## ZrPd2Sb (P63/mmc), As atom occupying a Sb lattice site, on 1 of 8 sublattice sites
mBEEF results
density of states within about 0.4 eV of the Fermi level: 0.528 states/eV per atom

## zirconium diselenide (P63mc), 2D sheet, 2 layers thick
rev-vdW-DF2 results
electron effective mass: 0.35 electron masses

## CaLa2Ru (100) (C2/m), 12.6 Å slab
HSE12 results
work function: 2.66 eV

## Ti3Au3Zn3Al2Ga (P-1)
DFT (PBEsol) results
formation energy: -0.41 eV per atom

## TiSn4S9Se (Cm)
EV93 results
hole mass (harmonic mean over directions): 0.684 m_e

## CoPdNi (P3m1)
EAM (force field) results
elastic constant C44: 45.14 GPa
Poisson's ratio (Hill average): 0.347

## AgCu2AlS4 (I-42m), Ni atom occupying an Al lattice site, on 1 of 4 sublattice sites
DFT (r2SCAN) results
substitution energy: 2.29 eV

## La8P3NTe4 (R-3m), neutral vacant La site (next to 3 P and 3 Te), 32-atom cell, μi = μi(pure element)
DFT (r2SCAN) results
formation energy: 3.77 eV

## In3GaN2As2 (Cm)
DFT (PBEsol) results
shear modulus (Hill average): 36.75 GPa
Young's modulus (Hill average): 96.77 GPa
Poisson's ratio (Hill average): 0.317
Vickers hardness (empirical estimate): 5.549 GPa
longitudinal speed of sound in a polycrystal: 4.681 km/s
transverse speed of sound in a polycrystal: 2.425 km/s

## ZrHf3TaCo (Imm2)
GAM results
remark: doubtful: it includes the strain energy of another functional's geometry
formation energy: 0.04 eV per atom

## Ca2AgCu2 (C2/c), (010) surface, 11.1 Å film
PET-MAD-S 1.6 (machine-learned potential) results
surface energy: 0.86 J/m²

## MgHfCu4 (F-43m), Pt atom occupying a Cu lattice site, on 1 of 16 sublattice sites
DFT (r2SCAN) results
density of states within about 0.4 eV of the Fermi level: 0.428 states/eV per atom

## cesium plutonyl chloride (001) (C2/m), 5.9 Å slab
HSEsol results
theoretical band gap: 2.90 eV

## Ti3WAl2 (P4/mmm), Cr substituting for W, 1 in 4
MS1 results
density of states within about 0.4 eV of the Fermi level: 0.644 states/eV per atom

## Rb2ZrSb2 (Ibam)
DFT (PBEsol) results
transverse speed of sound in a polycrystal: 1.188 km/s
elastic Debye temperature: 114.3 K

## TaNb2WS8 (Pmm2)
GFN1-xTB (tight binding) results
density of states within about 0.4 eV of the Fermi level: 0.670 states/eV per atom